When a Zn atom (bonded to 4 O; 3.31 Å from the defect) at interstitial H (charge -1; as H on metal; nearest metals Ga at 1.6 Å, In at 2.1 Å, Zn at 2.6 Å, Zn at 3.2 Å and Zn at 3.3 Å) in a-InGaZnO4 model prepared by cooling at 3 K/ps is calculated with r2SCAN (remark: not checked against measurements; a learned potential made the glass; usually not the lowest form at this charge; includes a lasting rearrangement of the glass; without the cell's charged background, about 0.2 eV higher per unit of positive charge; with the core hole its sign may differ), the initial-state Zn 1s core-level binding energy shift relative to the Zn average in the defect-free film is -0.27 eV and the change in the atom's initial-state Zn 1s binding energy on introducing the defect is 0.04 eV. We ran r2SCAN on a Zn atom (bonded to 4 O; 3.35 Å from the defect) at an O vacancy holding one H (charge +1; as H on metal; the missing O was bonded to 1 In and 2 Zn; nearest metals Zn at 1.8 Å, Zn at 1.9 Å, In at 2.8 Å, Zn at 2.8 Å and Zn at 3.3 Å) in amorphous indium gallium zinc oxide with an atomic ratio of In:Ga:Zn = 1:1:2 (remark: not checked against measurements; a learned potential made the glass; without the cell's charged background, about 0.2 eV higher per unit of positive charge; with the core hole its sign may differ) and found that its initial-state Zn 1s core-level binding energy shift relative to the Zn average in the defect-free film is 0.16 eV and its change in the atom's initial-state Zn 1s binding energy on introducing the defect is 0.20 eV.